- pre-abstraction complex for CrO₂Cl₂ + CH₃ → CrO₂Cl + CH₃Cl (gas phase), spin multiplicity 2: ωB97X-D3(BJ) Cr–Cl distance (bond broken in the reaction) 2.10 angstrom, Cr-Cl MBO (bond broken on reaction) 1.04, C–Cl distance (bond formed in the reaction) 3.33 angstrom, MBO(C–Cl) for the bond formed during the reaction 0.02